Pd3Sb2S8 [P-3m1, No. 164]
functional: r2SCAN+SOC
remark: doubtful: it includes the strain energy of another functional's geometry
ΔHf: -0.23 eV/atom

Sr4RhAg3 [R-3m, No. 166]
functional: optB86b-vdW
remark: doubtful: it includes the strain energy of another functional's geometry
ΔHf: -0.26 eV/atom

C10H10F6IN2P [C2/m]
functional: SevenNet-0+D3(BJ) (machine-learned potential)
ΔHf: -0.67 eV/atom

Co3CuAl4 [P4/mmm, No. 123]
functional: GGA-PBEsol
ΔHf: -0.53 eV/atom